Computed values

When the (110) surface of tetragonal Li₂O (dilithium oxide) (space group P4₂/mnm) is calculated with DFT (r2SCAN), the valence band maximum below the vacuum level is 3.32 eV.

When tetragonal Cu₇Ga₈Se₁₆ (space group P4̄) is calculated with r2SCAN+rVV10, the modulus of rigidity is 29 GPa and the E-modulus is 75 GPa.

When hexagonal Ta₂VB₆ (space group P6/mmm) is calculated with DFT-PBEsol, the volumetric mass density is 10.20 g/cm^3, the formation energy with respect to competing phases is 30 meV atom⁻¹ and the N(E_F) is 0.43 per eV per atom.

We ran DFT (r2SCAN) on trigonal Mg₃Te₂I₂ (space group P3̄m1) and found that its calculated VBM–CBM gap is 2.29 eV.

When the (110) surface of cubic Ti₂ReAl (space group Fm3̄m) (slab: large) is calculated with DFT (r2SCAN), the E_ads(Cl) from r2SCAN is -2.45 eV, the r²SCAN adsorption energy of OH is -2.15 eV and the r²SCAN adsorption energy difference ΔE_Cl − ΔE_OH is -0.30 eV.

When Ca2Zr3O8 (space group C2/m) is calculated with DFT (r2SCAN), the net magnetic moment μ is 0.00 Bohr magnetons per atom.

We ran r2SCAN, against HSE06's band edges on F at an interstitial site in monoclinic Sc₂WO₆ (space group P2/c) and found that its E_C − E_D is 2.50 eV, its acceptor charge transition level referenced to the VBM is 2.15 eV and its trap depth of the deepest defect level, relative to the nearest band edge is 2.15 eV.

When orthorhombic Y₄Sb₃Te (space group Pmmm) is calculated with r2SCAN+rVV10, the formation energy is -1.49 eV per atom.

When monoclinic Ag₂CdSiO₄ (space group Pc) is calculated with DFT (r2SCAN), the mean atomic volume is 14.1 Å^3/atom.

We ran r2SCAN+rVV10 on the (010) surface of orthorhombic HgCd₂Te₂Se (space group Cmc2₁) and found that its specific surface energy is 0.30 J m⁻².

When H at an interstitial site in tetragonal CdBeTe₂ (space group I4̄2d) is calculated with the study of a defect in HSE06 (with r2SCAN+rVV10's lattice and size correction), the donor level below the CBM (HSE06) is 1.67 eV, the defect acceptor ionization energy E_A − E_V calculated with HSE06 is 1.04 eV, the depth of the deepest CTL from the closest band edge (HSE06 hybrid functional) is 1.04 eV and the H⁺ interstitial formation energy at the valence band edge with respect to gas-phase H₂ (HSE06 hybrid functional) is 1.14 eV.

When tetragonal moly disilicide (elements: metals) is calculated with DFT (r2SCAN), the minimum anti-site pair energy is 6.02 eV.

When triclinic Na₇Mg₈CdOF₂₃ (space group P1) is calculated with r2SCAN+rVV10, the separation between the STH level and the top of the valence band is 3.24 eV and the stabilisation energy of the self-trapped hole relative to the delocalised hole is 1.59 eV.

We ran DFT (r2SCAN) on the (10-10) surface of NiSe (space group R3m) and found that its specific surface energy is 0.51 J m⁻².

We ran DFT (r2SCAN) on the (100) surface of monoclinic MnGaO₃ (space group C2/m) and found that its specific surface energy is 0.28 J m⁻².

We ran r2SCAN+rVV10 on the (0001) surface of rhombohedral K₃Sc₄Te₈ (space group R3̄m) (another cut) and found that its specific surface energy is 0.73 J m⁻².

We ran DFT (r2SCAN) on orthorhombic CsVTeO₆ (space group Ima2) and found that its formation energy is -1.89 eV per atom.

When LaAuSb (space group P63/mmc) is calculated with DFT (r2SCAN), the bulk modulus B is 71 GPa.

We ran DFT (r2SCAN) on tetragonal Li₈SrPb₃Ge₄S₁₆ (space group I4̄m2) and found that its modulus of rigidity is 23 GPa and its E-modulus is 58 GPa.

When the (0001) surface of rhombohedral Pd₃Sn₂S₂ (space group R3̄m) is calculated with the study of adsorption in HSE06+D4 (starting from r2SCAN's structures), the energy of adsorption of hydrogen from D4-corrected HSE06 is 0.07 eV, the CO adsorption energy (HSE06+D4) is -0.35 eV and the HSE06-D4 adsorption energy of H relative to that of CO is 0.42 eV.

When the (112) surface of tetragonal Ag₂BeSiS₄ (space group I4̄) is calculated with DFT (r2SCAN), the specific surface energy is 0.56 J m⁻².

We ran DFT-PBEsol on triclinic Cu₃Ta₂O₈ (space group P1̄) and found that its volumetric mass density is 7.57 g/cm^3 and its formation energy with respect to competing phases is 78 meV atom⁻¹.

We ran r2SCAN+rVV10 on the (010) surface of monoclinic W₃TeSe₅ (space group Cm) and found that its specific surface energy is 1.30 J m⁻².

We ran DFT (r2SCAN) on hexagonal V₉Hg₂B₁₆ (space group P6̄m2) and found that its mean atomic volume is 9.0 Å^3/atom.